First-principles data

aqueous cleavage of the Ga-O bond of Ga(OH)2(H2O)-OIn(OH)2(H2O) (a cluster model of an oxide of In, Ga, Zn or Sn, such as IGZO or ITO) by HF2⁻, 3 additional explicit waters, etchant concentration 1 mol/L, via initial coordination of the entering group to the metal
functional: r2SCAN-D4/SMD//B3LYP-D4
remark: this method missed its lab check; includes the metal's uptake of water; the metal may hold too few waters; forms with a further bridge, which can be much lower, were left out
G_rel of the reactant complex (RC) at 25 °C, with the infinitely separated reactants set to zero: -65.8 kJ/mol
free energy of the Ga–F bond-forming transition state TS1 relative to the isolated reactants at 25 °C: -51.9 kJ/mol
free energy of intermediate 1 (bond not yet cleaved, new ligand other than water bound to the metal) at 25 °C with respect to the separated reactants: -51.9 kJ/mol
ΔG_TS2 relative to the free reactants (Ga-F bond forming, T = 25 °C): -48.0 kJ/mol
Gibbs energy of the 2nd intermediate with respect to the infinitely separated reactants at 25 °C (bond retained, new group other than water coordinated to the metal): -64.4 kJ/mol
product-complex free energy at 25 °C, referenced to the free reactants: -47.0 kJ/mol

(0001)-oriented wurtzite Al₀.₆₇Sc₀.₃₃N between shorted (111)-oriented aluminum electrodes, 8 cation planes thick, ordered alloy with zigzag chains of the rarer cation, fcc Al strained to fit the film, abrupt single-domain model, with 1/3 N removed for each outermost cation at its top interface
functional: PBEsol with a finer k-mesh on r2SCAN+rVV10 geometries
remark: not checked against measurements; an electrode reconstructed
energy difference between the two polarisation directions (upward minus downward): 0.26 J m-2

bare ruthenium(0001), tricarbonyl(trimethylenemethane)ruthenium adsorbed on a full inhibitor layer of C6H6 (bound by C6H6 → C6H6*; 2.5 per nm²), less one molecule per cell,, in-plane cell area 1.57 nm², pressure of the gas 10 Pa
functional: transition-state theory on r2SCAN+rVV10
remark: not checked against measurements; with estimated vibrations
log10 of the equilibrium fractional coverage by the intact molecule at 250 °C, ignoring reactions: 0.0

α-cristobalite SiO2(101) with 4.9 single silanols per nm², after replacing 4.9 OH per nm² by Cl, removal of one surface atom as SiCl4(g), 1.63 nm² cell
functional: HSE06//r2SCAN+rVV10
remark: not checked against measurements; an upper bound
lowest removal energy found among the sites, with any ligands supplied by the surface: 12.77 eV

ordered Hf₀.₅Zr₀.₅O₂ in P2₁, no. 4, sodium at an interstitial site, ordered alloy, elemental reference states for all atomic chemical potentials
functional: rev-vdW-DF2 with HSE06 band edges
remark: a lower state may be missing; not checked against measurements
defect formation energy with E_F halfway between the VBM and CBM: 2.31 eV
preferred defect charge q with the electron chemical potential at mid-gap: 1 e

amorphous indium gallium zinc oxide with an atomic ratio of In:Ga:Zn = 10:1:1, O atom (bonded to 3 In; 3.20 Å from the defect) at an O vacancy (charge +2; the missing O was bonded to 2 In and 1 Zn; nearest metals In at 2.1 Å, Zn at 2.2 Å, In at 2.6 Å, In at 3.3 Å and In at 3.4 Å)
functional: HSE06 on r2SCAN geometries
remark: such values missed their lab check; a learned potential made the glass
electric quadrupole coupling constant C_Q of the O-17 nucleus: 5.40 MHz

wurtzite AlN containing 4.17 at.% erbium relative to total cations, fully relaxed Al₄₆Er₂N₄₈ supercell, one special quasi-random structure
functional: r2SCAN
remark: the same calculation in r2SCAN+rVV10 missed its lab check
ε_∞,⊥: 4.31
ε_∞ parallel to c: 4.48

amorphous indium gallium zinc oxide with an atomic ratio of In:Ga:Zn = 2:2:1, Ga atom (bonded to 4 O; 3.61 Å from the defect) at interstitial H (charge -1; as H on metal; nearest metals Zn at 1.6 Å, In at 1.9 Å, In at 3.0 Å, Zn at 3.3 Å and Zn at 3.3 Å)
functional: LAK on r2SCAN geometries
remark: such values missed their lab check; a learned potential made the glass; usually not the lowest form at this charge; includes a lasting rearrangement of the glass
gallium-71 quadrupolar coupling C_Q: 21.3 MHz

amorphous Al₂O₃/monolayer MoS₂ stack, mean line of the regular Mo atoms inside the monolayer MoS2 in a stack
functional: PBEsol ΔSCF on HSE06+D3(BJ) geometries
remark: one small model of the interface
core-level Mo 3d5/2 binding energy (from the valence band maximum of monolayer MoS2, calibrated to one measured line): 228.49 eV

N on Se's site beside a vacancy of Se across the layer in free-standing monolayer 2H-MoSe2
functional: rev-vdW-DF2
remark: not checked against measurements
association energy (positive means attraction) for neutral pair from neutral constituents: 0.88 eV

CCCCC* dissociation into CCCC* and C* on the Si-terminated IrSi(011) surface (lattice parameters b < a < c)
functional: harmonic transition-state theory on RPBE//rev-vdW-DF2
log10 k_f(200 °C) in s⁻¹: 0.0
log10 k_f(300 °C) in s⁻¹: 2.4
log10 k_f(400 °C) in s⁻¹: 4.0
base-10 logarithm of the per-site reverse rate constant in s⁻¹ at 300 °C and unit coverages: 8.4

amorphous Si₃N₄ with surface densities of 4.3 NH₂ and 4.3 NH per nm², reaction N-H* + Ti(NMe2)4 → N-Ti(NMe2)3* + HNMe2 (Ti(NMe2)4 = tetrakis(dimethylamido)titanium), in-plane cell area 1.16 nm², pressure of the gas 10 Pa
functional: transition-state theory on rev-vdW-DF2//r2SCAN+rVV10
remark: this method missed its lab check on sticking probabilities; its edge-sharing tetrahedra may be unusually reactive; one patch of a glass that a learned potential made; the slab has a lower form
k_B T² d ln k/dT for the reaction from the adsorbed state at 250 °C: 0.46 eV
log10 of the rate constant from the adsorbed state in s⁻¹ at 250 °C: 6.0
log10 of the reverse rate constant in s⁻¹ at 250 °C: 10.6
lg of the reactive collision probability at the surface at 250 °C: -5.5

diamond cubic elemental silicon in Fd3̄m, no. 227, pair made of a substitutional selenium impurity and a single vacancy, charge -1, spin 1/2, about Cs symmetry, nucleus: Si with 4 Si at 2.37 to 2.43 Å, 2.43 Å from the atom with the most spin, mean of 2 alike
functional: PBEsol on HSE06 geometries
remark: not a gapped ground state in this method; sensitive to the k-mesh
Voronoi spin population of the atom: 0.038 electrons

F on O's site in amorphous In-Zn oxide (In:Zn = 1:3), at an O site originally bonded to Zn at 1.99 Å, Zn at 2.02 Å, In at 2.13 Å, In at 2.30 Å
functional: HSE06
remark: a learned potential made the glass; not checked against measurements; one site in one model
transition level ε(-/+) measured down from the CBM: -0.74 eV

initially unpassivated iridium (100) surface with hydrogen adsorbed to an areal density of 27.2 atoms/nm², in-plane supercell area: 1.18 nm2
functional: r2SCAN+rVV10
number of broken back bonds per cell: 0.0

wurtzite AlN co-doped with Zn (8.33% of cation sites) and Zr (8.33% of cation sites), (0001) film, +2% biaxial strain, one Al₄₀Zn₄Zr₄N₄₈ SQS
functional: HSE06 on r2SCAN+rVV10 geometries
remark: this method missed its lab check
calculated band-gap energy (counting any defect levels): 3.47 eV

gas-phase ion-pair dissociation e⁻ + GaCl₂(PH₃) → GaCl(PH₃)⁺ + Cl⁻ + e⁻
functional: B2GP-PLYP-D3(BJ)//ωB97X-D3(BJ)
remark: not checked against measurements
minimum energy thermochemically required for the reaction at 0 K: 7.04 eV

o-hafnium dioxide in Pca2₁, no. 29, gold at an interstitial site
functional: DD-RSH-CAM
remark: a lower state may be missing; the carriers may be the host's own; a charge may not be stable; a further charge may be stable; this method missed its lab check
highest stable charge q: 4 e

hydroxylated α-Al₂O₃(0001) (15.3 bridging OH/nm²), ordered monolayer of the silanetriol C4H12O3Si (O-H* + R-Si(OH)3 → O-Si(OH)2R* + H2O, R = butyl), 3.41 molecules/nm², 2 per cell
functional: optB88-vdW on rev-vdW-DF2 geometries
remark: this kind of calculation missed its lab check; such changes were mostly too negative; the silanes aren't cross-linked
Φ_coated − Φ_uncoated (step in E_vac at zero band bending): 1.61 eV

amorphous InGaZnO₄ with a low mass density of 5.53 g cm⁻³, O atom (bonded to 1 In and 3 Zn; 3.95 Å from the defect) at interstitial H (charge -1; as a hydroxyl; nearest metals Zn at 2.4 Å, Zn at 2.4 Å, Ga at 2.5 Å, In at 2.9 Å and Ga at 2.9 Å)
functional: LAK on r2SCAN geometries
remark: such values missed their lab check; a learned potential made the glass; metals trap two of the electrons, and in HSE06 such forms are almost never as stable as charge +1; includes a lasting rearrangement of the glass; the sign means little, as η is near 1
electric quadrupole coupling constant C_Q of the O-17 nucleus: 2.20 MHz

amorphous indium gallium zinc oxide with an atomic ratio of In:Ga:Zn = 3:1:1, Ga atom (bonded to 4 O; 3.14 Å from the defect) at interstitial H (charge -1; as H on metal; nearest metals In at 1.8 Å, Ga at 1.8 Å, In at 3.1 Å, Ga at 3.1 Å and In at 3.4 Å)
functional: r2SCAN
remark: not checked against measurements; a learned potential made the glass; usually not the lowest form at this charge; without the cell's charged background, about 0.2 eV higher per unit of positive charge; with the core hole its sign may differ
initial-state chemical shift of the Ga 1s binding energy from its mean in the defect-free film: -0.60 eV
initial-state Ga 1s core-level shift (CLS) from the same atom's binding energy in the pristine structure: -0.41 eV

bare cobalt(0001), reaction Ru(tmm)(CO)3 → Ru(tmm)(CO)2* + CO* (Ru(tmm)(CO)3 = tricarbonyl(trimethylenemethane)ruthenium) at a full inhibitor layer of (dimethylamino)trimethylsilane (bound by SiMe3(NMe2) → SiC5H14N* + ½ H2; 2.0 per nm²), in-plane cell area 1.47 nm², pressure of the gas 10 Pa
functional: transition-state theory on rev-vdW-DF2//r2SCAN+rVV10
remark: not checked against measurements; from a constrained structure, not a true saddle; the inhibitors move aside, over an unknown barrier; the top may be a constrained point on the way into the layer; with estimated vibrations
k_B T² d ln k/dT for the reaction from the adsorbed state at 250 °C: 0.37 eV
log10 of the rate constant from the adsorbed state in s⁻¹ at 250 °C: 8.2
log10 of the reverse rate constant in s⁻¹ at 250 °C: -4.8
lg of the reactive collision probability at the surface at 250 °C: -5.0

decomposition of surface-bound MoO₂I to surface-bound MoO₂ and iodine adatom on Mo(110)
functional: harmonic transition-state theory on RPBE//rev-vdW-DF2
base-10 logarithm of the per-site reverse rate constant in s⁻¹ at 300 °C and unit coverages: 9.8

Rh₃Te₄ (rhodium telluride) in C2/m, no. 12, r2SCAN-relaxed structure, b < c < a
functional: PBEsol + Boltzmann transport with a constant mean free path
remark: not checked against measurements
transverse orbital magnetoresistance Δρ/ρ at Bλ = 100 T nm (averaged over three axes): 2.3 %
transverse orbital magnetoresistance Δρ/ρ at Bλ = 1000 T nm (averaged over three axes): 57 %
longitudinal orbital MR (three-axis average, field × mean free path = 100 T nm): 1.4 %
longitudinal orbital MR (three-axis average, field × mean free path = 1000 T nm): 28 %